First-principles data

1. Pt3Sc2Sr (#123): r2SCAN volume 19.8 Å³ per atom